Computed values

* homogeneous gas reaction in which MoF₅ and AlH₃ swap ligands to yield MoHF₄ and AlH₂F: ωB97M-V//ωB97X-D3(BJ) (remark: not checked against measurements) heat of reaction ΔH at 298 K -102.3 kJ/mol, reaction Gibbs energy ΔrG at 100 °C and 1 bar -106.5 kJ/mol, reaction Gibbs energy ΔrG at 200 °C and 1 bar -108.0 kJ/mol, reaction Gibbs energy ΔrG at 300 °C and 1 bar -109.5 kJ/mol, reaction Gibbs energy ΔrG at 400 °C and 1 bar -111.0 kJ/mol
* gas-phase reaction CH3N(CH3)CH2CHNCH3 → HN(CH3)2 + CH3NCCH2: r2SCAN+rVV10//PBE0-D3(BJ) (remark: not checked against measurements) ΔH_rxn at 298 K 89.7 kJ/mol
* gas-phase reaction Co(Me-amd)2 → CoH(Me-amd) + CH3NC(CH3)NCH2, Me-amd: N,N'-dimethylacetamidinate: r2SCAN+rVV10//PBE0-D3(BJ) (remark: not checked against measurements; a ground state's spin is unsure) ΔH_rxn at 298 K 273.4 kJ/mol
* the gas-phase reaction AlH2(CH3O) → AlH3 + HCHO: ωB97M(2)//PBE0-D3(BJ) (remark: the same calculation in ωB97M-V missed its lab check) ΔH_rxn at 298 K 220.6 kJ/mol
* gas-phase reaction BCl2(NHMe) → BHCl2 + HN=CH2: r2SCAN-D4//PBE0-D3(BJ) (remark: not checked against measurements) heat of reaction at 298 K (ΔH, negative if exothermic) 249.5 kJ/mol
* gas-phase reaction ZnH(NiPr2) → ZnH(NHiPr) + propene: ωB97M(2)//PBE0-D3(BJ) (remark: not checked against measurements) heat of reaction at 298 K (ΔH, negative if exothermic) 78.6 kJ/mol
* the gas-phase abstraction Si(CH3)3(N(CH3)2) + CH3 → Si(CH2)(CH3)2(N(CH3)2) + CH4: ωB97M-V//ωB97X-D3(BJ) heat of reaction ΔH at 298 K -15.1 kJ/mol, reaction Gibbs energy ΔrG at 100 °C and 1 bar -14.3 kJ/mol, reaction Gibbs energy ΔrG at 200 °C and 1 bar -13.7 kJ/mol, reaction Gibbs energy ΔrG at 300 °C and 1 bar -13.1 kJ/mol, reaction Gibbs energy ΔrG at 400 °C and 1 bar -12.3 kJ/mol
* the gas-phase abstraction SiH2I2 + SiH3 → SiH2I + SiH3I: r2SCAN-D4//ωB97X-D3(BJ) heat of reaction ΔH at 298 K -8.5 kJ/mol